PET-MAD-S 1.6 (machine-learned potential) run on rock-salt lead monotelluride, +0.5% uniaxial strain along [001] finished: lowest optical phonon at the zone centre (negative if imaginary) = 28.18 cm⁻¹
DFT-PBE run on BaSrTi2O6 (BST 50/50) (space group Pm, #6), +2.25% uniaxial strain along [010], other dimensions held (remark: doubtful: the cells may differ in a second way, such as a distortion that only some of them made, so their differences needn't come from the stated change) finished: hole mass (harmonic mean over directions) = 1.181 m_e
DFT-PBEsol run on Fe-Pt-Ni compound Fe3PtNi4 (space group P4/mmm, #123) finished: lattice constant a = 5.060 Å, lattice constant c = 3.567 Å, density = 10.86 g/cm³, mean distance to the nearest neighbour = 2.502 Å
GFN1-xTB (tight binding) run on SnSi5 (space group P3m1), on the lattice of GeSi5 finished: shear modulus (Hill average) = 32.69 GPa, Young's modulus (Hill average) = 88.43 GPa, elastic constant C11 = 147.7 GPa, elastic constant C12 = 78.95 GPa, elastic constant C13 = 67.72 GPa, elastic constant C33 = 177.9 GPa